DFT results

Crystal; Space group; Theory; Result
Sr₄Fe₄O₁₁; #65; r2SCAN+U shifted to the HSE06 gap; "computed excess of the optical onset over the energy gap 0.24 eV; direct optical absorption onset E_onset at 10 μm⁻¹ 2.12 eV; ideal PCE at 0.5 μm absorber thickness (direct transitions only) 21.2 %"
TiVCr; #74; DFT (r2SCAN); "L* value 84; CIE 1976 a* coordinate 2; colour coordinate b* 3; colour coordinate C* (CIELAB) 3"